## pair of neutral C and Ga atoms in vacuum, lowest-energy state found, with respect to the isolated atoms
scalar-relativistic CCSD(T) results
remark: not checked against measurements
pair interaction energy at an interatomic distance of 0.125 Å: 8949.7 eV
pair interaction energy at an interatomic distance of 0.15 Å: 6460.9 eV
pair interaction energy at an interatomic distance of 0.2 Å: 3659.9 eV
pair interaction energy at an interatomic distance of 0.25 Å: 2269.8 eV
pair interaction energy at an interatomic distance of 0.3 Å: 1517.2 eV
pair interaction energy at an interatomic distance of 0.35 Å: 1068.5 eV

## pair of neutral Mn and Hg atoms in vacuum, lowest-energy state found, with respect to the isolated atoms
scalar-relativistic r2SCAN results
remark: not checked against measurements
pair interaction energy at an interatomic distance of 2.2 Å: 1.275 eV
pair interaction energy at an interatomic distance of 2.4 Å: 0.443 eV
pair interaction energy at an interatomic distance of 2.6 Å: 0.076 eV
pair interaction energy at an interatomic distance of 2.8 Å: -0.074 eV

## pair of neutral Mn and Hf atoms in vacuum, lowest-energy state found, with respect to the isolated atoms
scalar-relativistic r2SCAN results
remark: not checked against measurements; lacks spin-orbit coupling, which matters here
pair interaction energy at an interatomic distance of 1.6 Å: 2.457 eV
pair interaction energy at an interatomic distance of 1.8 Å: -0.464 eV
pair interaction energy at an interatomic distance of 2 Å: -1.130 eV

## pair of neutral P and Lu atoms in vacuum, lowest-energy state found, with respect to the isolated atoms
scalar-relativistic Hartree-Fock results
remark: not checked against measurements
pair interaction energy at an interatomic distance of 1.2 Å: 52.52 eV
pair interaction energy at an interatomic distance of 1.3 Å: 34.79 eV
pair interaction energy at an interatomic distance of 1.4 Å: 23.42 eV
pair interaction energy at an interatomic distance of 1.5 Å: 15.72 eV
pair interaction energy at an interatomic distance of 1.6 Å: 10.44 eV
pair interaction energy at an interatomic distance of 1.8 Å: 3.943 eV

## an isolated pair of neutral Na and Sb atoms, lowest electronic state found, relative to the separate atoms
scalar-relativistic Hartree-Fock results
remark: not checked against measurements
pair interaction energy at an interatomic distance of 0.2 Å: 10082.9 eV
pair interaction energy at an interatomic distance of 0.25 Å: 6210.8 eV
pair interaction energy at an interatomic distance of 0.3 Å: 4116.4 eV
pair interaction energy at an interatomic distance of 0.35 Å: 2873.9 eV
pair interaction energy at an interatomic distance of 0.4 Å: 2049.6 eV
pair interaction energy at an interatomic distance of 0.45 Å: 1478.4 eV

## pair of neutral Co and Ag atoms in vacuum, lowest-energy state found, with respect to the isolated atoms
scalar-relativistic ωB97M-V results
remark: not checked against measurements
pair interaction energy at an interatomic distance of 0.3 Å: 8082.3 eV
pair interaction energy at an interatomic distance of 0.35 Å: 5432.1 eV
pair interaction energy at an interatomic distance of 0.4 Å: 3774.1 eV
pair interaction energy at an interatomic distance of 0.45 Å: 2711.5 eV
pair interaction energy at an interatomic distance of 0.5 Å: 1990.6 eV
pair interaction energy at an interatomic distance of 0.6 Å: 1046.9 eV

## pair of neutral Sr and Pd atoms in vacuum, lowest-energy state found, with respect to the isolated atoms
scalar-relativistic r2SCAN results
remark: not checked against measurements
pair interaction energy at an interatomic distance of 2.2 Å: -2.411 eV

## pair of neutral C and Sn atoms in vacuum, lowest-energy state found, with respect to the isolated atoms
scalar-relativistic MP2 results
remark: not checked against measurements
pair interaction energy at an interatomic distance of 0.15 Å: 9863.5 eV
pair interaction energy at an interatomic distance of 0.2 Å: 5779.2 eV
pair interaction energy at an interatomic distance of 0.25 Å: 3609.3 eV
pair interaction energy at an interatomic distance of 0.3 Å: 2365.7 eV
pair interaction energy at an interatomic distance of 0.35 Å: 1627.6 eV
pair interaction energy at an interatomic distance of 0.4 Å: 1168.6 eV

## pair of neutral He and Ar atoms in vacuum, lowest-energy state found, with respect to the isolated atoms
scalar-relativistic LDA results
remark: the same calculation in r2SCAN missed its lab check on noble gases' repulsion below 80 eV
pair interaction energy at an interatomic distance of 0.6 Å: 75.96 eV
pair interaction energy at an interatomic distance of 0.7 Å: 49.00 eV
pair interaction energy at an interatomic distance of 0.8 Å: 34.61 eV
pair interaction energy at an interatomic distance of 0.9 Å: 25.61 eV
pair interaction energy at an interatomic distance of 1 Å: 18.79 eV
pair interaction energy at an interatomic distance of 1.1 Å: 13.76 eV

## pair of neutral Cl and As atoms in vacuum, lowest-energy state found, with respect to the isolated atoms
scalar-relativistic MP2 results
remark: not checked against measurements
pair interaction energy at an interatomic distance of 0.9 Å: 145.6 eV
pair interaction energy at an interatomic distance of 1 Å: 96.49 eV
pair interaction energy at an interatomic distance of 1.1 Å: 63.04 eV
pair interaction energy at an interatomic distance of 1.2 Å: 40.03 eV
pair interaction energy at an interatomic distance of 1.3 Å: 24.46 eV
pair interaction energy at an interatomic distance of 1.4 Å: 14.13 eV

## pair of neutral P and Au atoms in vacuum, lowest-energy state found, with respect to the isolated atoms
scalar-relativistic LDA results
remark: not checked against measurements
pair interaction energy at an interatomic distance of 0.25 Å: 10929.8 eV
pair interaction energy at an interatomic distance of 0.3 Å: 6992.7 eV
pair interaction energy at an interatomic distance of 0.35 Å: 4699.1 eV
pair interaction energy at an interatomic distance of 0.4 Å: 3265.6 eV
pair interaction energy at an interatomic distance of 0.45 Å: 2315.1 eV
pair interaction energy at an interatomic distance of 0.5 Å: 1672.8 eV

## pair of neutral Cd and Sb atoms in vacuum, lowest-energy state found, with respect to the isolated atoms
scalar-relativistic ωB97M-V results
remark: not checked against measurements
pair interaction energy at an interatomic distance of 0.8 Å: 690.9 eV
pair interaction energy at an interatomic distance of 0.9 Å: 440.3 eV
pair interaction energy at an interatomic distance of 1 Å: 284.4 eV
pair interaction energy at an interatomic distance of 1.1 Å: 182.9 eV
pair interaction energy at an interatomic distance of 1.2 Å: 117.7 eV
pair interaction energy at an interatomic distance of 1.3 Å: 76.29 eV

## pair of neutral Zr and I atoms in vacuum, lowest-energy state found, with respect to the isolated atoms
scalar-relativistic LDA results
remark: not checked against measurements
pair interaction energy at an interatomic distance of 0.35 Å: 8279.7 eV
pair interaction energy at an interatomic distance of 0.4 Å: 5674.2 eV
pair interaction energy at an interatomic distance of 0.45 Å: 4062.2 eV
pair interaction energy at an interatomic distance of 0.5 Å: 3020.4 eV
pair interaction energy at an interatomic distance of 0.6 Å: 1745.3 eV
pair interaction energy at an interatomic distance of 0.7 Å: 1021.5 eV

## pair of neutral S and Sn atoms in vacuum, lowest-energy state found, with respect to the isolated atoms
scalar-relativistic LDA results
remark: not checked against measurements
pair interaction energy at an interatomic distance of 2 Å: -5.565 eV

## pair of neutral Mn and Pt atoms in vacuum, lowest-energy state found, with respect to the isolated atoms
scalar-relativistic PBE0 results
remark: not checked against measurements
pair interaction energy at an interatomic distance of 0.7 Å: 725.4 eV
pair interaction energy at an interatomic distance of 0.8 Å: 411.8 eV
pair interaction energy at an interatomic distance of 0.9 Å: 242.0 eV

## an isolated pair of neutral Ni and Bi atoms, lowest electronic state found, relative to the separate atoms
scalar-relativistic PBE0 results
remark: not checked against measurements
pair interaction energy at an interatomic distance of 0.35 Å: 8179.5 eV
pair interaction energy at an interatomic distance of 0.4 Å: 5613.9 eV
pair interaction energy at an interatomic distance of 0.45 Å: 3978.2 eV
pair interaction energy at an interatomic distance of 0.5 Å: 2864.2 eV
pair interaction energy at an interatomic distance of 0.6 Å: 1515.9 eV
pair interaction energy at an interatomic distance of 0.7 Å: 848.1 eV

## isolated system of two neutral lithium atoms, lowest-energy state found, with respect to the isolated atoms
scalar-relativistic MP2 results
remark: not checked against measurements
pair interaction energy at an interatomic distance of 2.2 Å: -0.452 eV

## pair of neutral Mn and Sr atoms in vacuum, lowest-energy state found, with respect to the isolated atoms
scalar-relativistic ωB97M-V results
remark: not checked against measurements
pair interaction energy at an interatomic distance of 0.6 Å: 889.4 eV
pair interaction energy at an interatomic distance of 0.7 Å: 524.9 eV
pair interaction energy at an interatomic distance of 0.8 Å: 307.7 eV
pair interaction energy at an interatomic distance of 0.9 Å: 183.4 eV
pair interaction energy at an interatomic distance of 1 Å: 114.2 eV
pair interaction energy at an interatomic distance of 1.1 Å: 71.99 eV

## pair of neutral Zn and Kr atoms in vacuum, lowest-energy state found, with respect to the isolated atoms
scalar-relativistic ωB97M-V results
remark: not checked against measurements
pair interaction energy at an interatomic distance of 1.2 Å: 52.32 eV
pair interaction energy at an interatomic distance of 1.3 Å: 35.38 eV
pair interaction energy at an interatomic distance of 1.4 Å: 24.17 eV
pair interaction energy at an interatomic distance of 1.5 Å: 16.70 eV
pair interaction energy at an interatomic distance of 1.6 Å: 11.69 eV
pair interaction energy at an interatomic distance of 1.8 Å: 5.996 eV

## pair of neutral Rh and I atoms in vacuum, lowest-energy state found, with respect to the isolated atoms
scalar-relativistic Hartree-Fock results
remark: not checked against measurements
pair interaction energy at an interatomic distance of 0.8 Å: 672.8 eV
pair interaction energy at an interatomic distance of 0.9 Å: 426.0 eV
pair interaction energy at an interatomic distance of 1 Å: 276.5 eV
pair interaction energy at an interatomic distance of 1.1 Å: 180.2 eV
pair interaction energy at an interatomic distance of 1.2 Å: 117.0 eV
pair interaction energy at an interatomic distance of 1.3 Å: 76.48 eV

## an isolated pair of neutral He and Rh atoms, lowest electronic state found, relative to the separate atoms
scalar-relativistic PBE0 results
remark: not checked against measurements
pair interaction energy at an interatomic distance of 0.3 Å: 799.3 eV
pair interaction energy at an interatomic distance of 0.35 Å: 557.4 eV
pair interaction energy at an interatomic distance of 0.4 Å: 393.6 eV
pair interaction energy at an interatomic distance of 0.45 Å: 281.7 eV
pair interaction energy at an interatomic distance of 0.5 Å: 204.7 eV
pair interaction energy at an interatomic distance of 0.6 Å: 113.0 eV

## pair of neutral Cl and Ru atoms in vacuum, lowest-energy state found, with respect to the isolated atoms
scalar-relativistic PBE0 results
remark: not checked against measurements
pair interaction energy at an interatomic distance of 0.6 Å: 778.6 eV
pair interaction energy at an interatomic distance of 0.7 Å: 472.7 eV
pair interaction energy at an interatomic distance of 0.8 Å: 289.8 eV
pair interaction energy at an interatomic distance of 0.9 Å: 174.1 eV
pair interaction energy at an interatomic distance of 1 Å: 105.6 eV
pair interaction energy at an interatomic distance of 1.1 Å: 64.84 eV

## pair of neutral S and Zr atoms in vacuum, lowest-energy state found, with respect to the isolated atoms
scalar-relativistic CCSD(T) results
remark: not checked against measurements; less sure, as one determinant describes the pair poorly
pair interaction energy at an interatomic distance of 1.1 Å: 75.58 eV
pair interaction energy at an interatomic distance of 1.2 Å: 48.63 eV

## pair of neutral K and Hg atoms in vacuum, lowest-energy state found, with respect to the isolated atoms
scalar-relativistic CCSD(T) results
remark: not checked against measurements
pair interaction energy at an interatomic distance of 1 Å: 170.2 eV
pair interaction energy at an interatomic distance of 1.1 Å: 113.2 eV
pair interaction energy at an interatomic distance of 1.2 Å: 76.78 eV
pair interaction energy at an interatomic distance of 1.3 Å: 52.85 eV
pair interaction energy at an interatomic distance of 1.4 Å: 36.88 eV
pair interaction energy at an interatomic distance of 1.5 Å: 26.12 eV

## pair of neutral Br and Rb atoms in vacuum, lowest-energy state found, with respect to the isolated atoms
scalar-relativistic ωB97M-V results
remark: not checked against measurements
pair interaction energy at an interatomic distance of 2.2 Å: -0.860 eV
pair interaction energy at an interatomic distance of 2.4 Å: -2.715 eV

## pair of neutral Ni and Tl atoms in vacuum, lowest-energy state found, with respect to the isolated atoms
scalar-relativistic Hartree-Fock results
remark: not checked against measurements
pair interaction energy at an interatomic distance of 0.8 Å: 482.9 eV
pair interaction energy at an interatomic distance of 0.9 Å: 298.8 eV

## an isolated pair of neutral Cs and Lu atoms, lowest electronic state found, relative to the separate atoms
scalar-relativistic r2SCAN results
remark: not checked against measurements
pair interaction energy at an interatomic distance of 0.9 Å: 466.3 eV
pair interaction energy at an interatomic distance of 1 Å: 301.6 eV
pair interaction energy at an interatomic distance of 1.1 Å: 199.5 eV
pair interaction energy at an interatomic distance of 1.2 Å: 134.8 eV
pair interaction energy at an interatomic distance of 1.3 Å: 92.78 eV
pair interaction energy at an interatomic distance of 1.4 Å: 64.18 eV

## an isolated pair of neutral In and Pb atoms, lowest electronic state found, relative to the separate atoms
scalar-relativistic PBE0 results
remark: not checked against measurements
pair interaction energy at an interatomic distance of 0.4 Å: 8745.2 eV
pair interaction energy at an interatomic distance of 0.45 Å: 6127.7 eV
pair interaction energy at an interatomic distance of 0.5 Å: 4446.9 eV
pair interaction energy at an interatomic distance of 0.6 Å: 2508.8 eV
pair interaction energy at an interatomic distance of 0.7 Å: 1457.4 eV
pair interaction energy at an interatomic distance of 0.8 Å: 873.0 eV

## pair of neutral Rb and W atoms in vacuum, lowest-energy state found, with respect to the isolated atoms
scalar-relativistic CCSD(T) results
remark: not checked against measurements; lacks spin-orbit coupling, which matters here
pair interaction energy at an interatomic distance of 1.1 Å: 146.9 eV
pair interaction energy at an interatomic distance of 1.2 Å: 96.40 eV
pair interaction energy at an interatomic distance of 1.3 Å: 64.14 eV
pair interaction energy at an interatomic distance of 1.4 Å: 42.94 eV
pair interaction energy at an interatomic distance of 1.5 Å: 28.97 eV
pair interaction energy at an interatomic distance of 1.6 Å: 19.48 eV

## pair of neutral Fe and Rb atoms in vacuum, lowest-energy state found, with respect to the isolated atoms
scalar-relativistic ωB97M-V results
remark: not checked against measurements
pair interaction energy at an interatomic distance of 0.6 Å: 885.0 eV
pair interaction energy at an interatomic distance of 0.7 Å: 520.6 eV
pair interaction energy at an interatomic distance of 0.8 Å: 304.4 eV
pair interaction energy at an interatomic distance of 0.9 Å: 180.5 eV
pair interaction energy at an interatomic distance of 1 Å: 112.1 eV
pair interaction energy at an interatomic distance of 1.1 Å: 70.91 eV

## an isolated pair of neutral Na and Bi atoms, lowest electronic state found, relative to the separate atoms
scalar-relativistic CCSD(T) results
remark: not checked against measurements
pair interaction energy at an interatomic distance of 0.35 Å: 3799.8 eV
pair interaction energy at an interatomic distance of 0.4 Å: 2667.7 eV
pair interaction energy at an interatomic distance of 0.45 Å: 1916.2 eV
pair interaction energy at an interatomic distance of 0.5 Å: 1399.4 eV
pair interaction energy at an interatomic distance of 0.6 Å: 785.8 eV
pair interaction energy at an interatomic distance of 0.7 Å: 471.9 eV

## pair of neutral Ge and Re atoms in vacuum, lowest-energy state found, with respect to the isolated atoms
scalar-relativistic r2SCAN results
remark: not checked against measurements; lacks spin-orbit coupling, which matters here
pair interaction energy at an interatomic distance of 1.6 Å: 9.327 eV
pair interaction energy at an interatomic distance of 1.8 Å: 0.841 eV
pair interaction energy at an interatomic distance of 2 Å: -2.431 eV
pair interaction energy at an interatomic distance of 2.2 Å: -3.348 eV